PBEsol ΔSCF on HSE06 geometries predicts that an As atom (bonded to 2 Ga at 2.52 to 2.56 Å, 1 As at 2.57 Å and 1 In at 2.78 Å; 1.8 Å from the defect's centre; 1.4 Å into the In0.5Ga0.5As from the interface) at an As dangling bond (backed by two Ga and one In) with added F (charge 0; 0.3 Å into the amorphous Al2O3 from the interface) in a stack of Al2O3 on In0.5Ga0.5As(110) (remark: atoms' shifts narrowly missed their lab check; one small model of the interface; the alloy is an ordered stand-in; the passivant doesn't stay bonded at the defect; the defect has rebonded away from its first site) has a core-level As 3d binding-energy shift (relative to the mean line inside the In0.5Ga0.5As without the defect) of 0.25 eV, an initial-state part of the As 3d shift (relative to the mean line inside the In0.5Ga0.5As without the defect) of 0.45 eV and a final-state (screening) part of the As 3d shift (relative to the mean line inside the In0.5Ga0.5As without the defect) of -0.20 eV.